DFT results

PBEsol gives Rb2K2AuICl2 (space group P2/m, no. 10) a static dielectric constant of 6. PBEsol gives InGaB2N4 (space group Amm2) a static dielectric constant of 15. PBEsol gives CsLiZnSe2 (space group I-4m2, no. 119) a static dielectric constant of 10. r2SCAN predicts that MgCN2 (space group R-3m) (+1% biaxial strain in the (0001) plane) has a static dielectric constant of 8. r2SCAN gives hexagonal InGaO3 (space group P63/mmc) (+0.75% shear strain between [0001] and [11-20]) a static dielectric constant of 12. PBEsol predicts that Rb2BeO2 (space group Ibam, no. 72) has a static dielectric constant of 10. r2SCAN predicts that CdTiO3 (space group R3c, no. 161) (same cell size and shape as MgTiO3) has a static dielectric constant of 38. Experimentally, unstrained CdTiO3 (orthorhombic distorted perovskite, Pnma) has a static permittivity of 250 (298 K). r2SCAN+D3(BJ)-ATM predicts that ZnBi2SnO6 (space group R3, no. 146) has a static dielectric constant of 35. PBEsol predicts that ZnSiPSb (space group Cc) (+1.5% biaxial strain in the (001) plane, other dimensions held) (remark: doubtful) has a static dielectric constant of 16. PBEsol+D4 predicts that rocksalt ZnO (space group Fm-3m, no. 225) (-1% uniaxial deformation along [111]) has a static dielectric constant of 25. Measurements on ZnO (wurtzite, P63mc) find a static permittivity of 8.2 (clamped (constant strain), infrared reflectivity). PBEsol gives Ba3In2O6 (space group I4/mmm, no. 139) (+2% biaxial strain parallel to (110), zero out-of-plane strain) a static dielectric constant of 39. r2SCAN gives CdZnSnSe4 (space group I-4, no. 82) (+2% biaxial strain parallel to (001), zero out-of-plane strain) (remark: doubtful) a static dielectric constant of 11. PBEsol gives RbSiH3 (space group P21/m, no. 11) a static dielectric constant of 7. r2SCAN gives Mg2Cd3SSe4 (space group R3m, no. 160) (biaxially strained by +0.75% in the (0001) plane) a static dielectric constant of 8. PBEsol gives KNO2 (space group C2, no. 5) a static dielectric constant of 5. As measured, KNO2 (phase not stated) has a static permittivity of 25 (305 K). PBEsol gives Hf2N2Se (space group Immm, no. 71) a static dielectric constant of 26.